Calculated properties

According to r2SCAN meta-GGA, orthorhombic Ca2 Ge1 Mg2 Si1 [Pmc2₁] (constrained to the Sr₂Mg₂SiGe lattice) has a calculated band gap of 0.27 eV.

At the LAK level, rhombohedral Mg3 S3 Se2 Zn2 [R3m] (at a pressure of 3 GPa) shows a calculated band gap of 3.28 eV.

According to MGGAC, monoclinic O4 Sb1 Sc1 [P2₁/c] has a calculated band gap of 3.36 eV.

According to TASK, InSn3C3N [Pm] has a calculated band gap of 1.16 eV.